Crystal, Space group, Case, Method, Result
Sc3GeN, #127, -, PBEsol, N(E) within ~0.2 eV of EF 0.729 states/eV per atom; arithmetic mean of the Voigt and Reuss shear moduli 76.67 GPa; Young's modulus (Voigt–Reuss–Hill average) 190.5 GPa; stiffness matrix element C11 226.6 GPa; stiffness matrix element C12 76.00 GPa; stiffness matrix element C13 70.52 GPa
FeBiO4 (iron bismuth oxide), #109, "(110) surface, 7.3 Å film", PBEsol, net magnetic moment μ 0.50 μ_B/atom